First-principles data

Q: What does r2SCAN+rVV10 give for rhombohedral Np3Rb3Se8Zr (R-3m)?
A: The magnitude of the Zr quadrupole coupling constant is 0.206 MHz and the highest Zr NQR frequency is 0.062 MHz.